First-principles data

PBEsol gives the neutral V_{In} defect (site 2 of 3) in trigonal Ag₄CuIn₃ in P3m1, #156 (32-atom cell) (remark: doubtful) a N(E) within ~0.4 eV of EF of 0.268 states/eV per atom.

PBEsol gives the Si_{In} defect in orthorhombic InGaSb₂ in C222, #21 (1 in 8) a N(E) within ~0.4 eV of EF of 0.419 states/eV per atom.